Computed values

We ran r²SCAN-L on the Nb_Al⁰ defect in trigonal Al₂NbSr₃O₉ (P3̄m1) (simulation box of 45 atoms) and found that its density of states within about 0.4 eV of the Fermi energy is 0.249 states/eV per atom.
We ran DFT (r2SCAN) on the (110) tetragonal NiRuSc₂ surface (P4/mmm) (film thickness 11.2 Å) and found that its surface energy σ is 1.94 J/m^2.
When the (101̄0) hexagonal MoTaSi surface (P6̄2m) (film thickness 6.0 Å) is calculated with DFT (r2SCAN), the ⟨dNN⟩ is 2.555 Å, the slab thickness between the outermost nuclei is 4.342 Å and the shortest interatomic distance d_min is 2.409 Å.
When Cl substituting for Br (next to 3 Mn) in a sheet of PbMn2Br6 (1 in 18) is calculated with r²SCAN+rVV10, the ionization energy is 6.71 eV.